{"formula": "TiTa2Mo", "sg": "Fm-3m", "xc": "DFT (r2SCAN)", "formation energy per atom [eV/atom]": -0.04}
{"formula": "Zr3Ni4Sb2As2", "sg": "I-42m", "xc": "DFT (r2SCAN)", "formation energy per atom [eV/atom]": -0.75}
{"formula": "PtNi7", "sg": "P-6m2", "xc": "hybrid DFT (HSE06)", "DOS within ~0.2 eV of EF [states/eV per atom]": 0.254, "electron spin polarization in an energy window around EF [%]": -15.02, "highest spin magnetic moment among all atomic sites [μ_B]": 1.012}
{"formula": "Cu2CaSiSSe3", "sg": "Cm", "xc": "DFT-LDA", "electron band mass [m0]": 0.17}
{"formula": "B8 magnesium telluride", "case": "+2% uniaxial strain along [11-20], other dimensions held", "xc": "MN12-L", "electron band mass [m0]": 0.33}
{"formula": "Nb3W7", "sg": "C2/m", "xc": "PET-MAD-S 1.6 (machine-learned potential)", "shear modulus (VRH average) [GPa]": 93.03, "VRH-averaged elastic modulus E [GPa]": 240.6, "Voigt-Reuss-Hill Poisson ratio ν_VRH": 0.293, "aggregate compressional wave velocity VP [km/s]": 4.500, "polycrystalline transverse sound velocity [km/s]": 2.433, "θD^el [K]": 317.3}
{"formula": "Mn3Pd", "sg": "P-4m2", "xc": "DFT (PBEsol)", "atomic volume [Å³/atom]": 12.8}
{"formula": "Rh4NiAuZn6", "sg": "I4/mmm", "xc": "MACE-MPA-0 (machine-learned potential)", "shear modulus (VRH average) [GPa]": 54.84, "VRH-averaged elastic modulus E [GPa]": 146.6, "elastic stiffness coefficient c11 [GPa]": 254.2, "elastic stiffness coefficient c12 [GPa]": 63.49, "elastic stiffness coefficient c13 [GPa]": 128.8, "elastic stiffness coefficient c33 [GPa]": 194.0}
{"formula": "SnSi2", "sg": "P6422", "xc": "DFT (PBEsol)", "589 nm reflectivity [%]": 86.12, "real part of the complex refractive index at 589 nm": 1.817, "absorption index k at 589 nm": 6.664, "real part of the complex refractive index at 193 nm": 0.267}
{"formula": "Ir7In", "sg": "Fm-3m", "xc": "DFT (r2SCAN)", "shear modulus (VRH average) [GPa]": 179.0, "VRH-averaged elastic modulus E [GPa]": 454.1, "elastic stiffness coefficient c11 [GPa]": 507.5, "elastic stiffness coefficient c12 [GPa]": 236.2, "elastic stiffness coefficient c44 [GPa]": 215.6, "Voigt-Reuss-Hill Poisson ratio ν_VRH": 0.268}
{"formula": "RuPd3Ge4", "sg": "Pm", "case": "+1% biaxial strain in the (001) plane", "xc": "WC", "calculated band gap [eV]": 0.00}
{"formula": "Rb2Sc2Bi2S", "sg": "I4/mmm", "xc": "PET-MAD-S 1.6 (machine-learned potential)", "formation energy per atom [eV/atom]": -1.15}